Formula  Case  Functional  Remark  Transition level above the valence band top at +2% biaxial strain in the (001) plane in the most favourable orientation (0/-2) [eV]
zinc-blende BAs  Si<sub>As</sub>–H<sub>i</sub>, lowest-energy configuration for each charge state  hybrid DFT (HSE06)  the pair may not be bound; it may have changed its form; a charge isn't stable at this strain; not checked against measurements  1.618
GaSb  V<sub>Ga</sub>–V<sub>Sb</sub>, lowest-energy configuration for each charge state  hybrid DFT (HSE06)  a charge isn't stable at this strain; not checked against measurements  0.407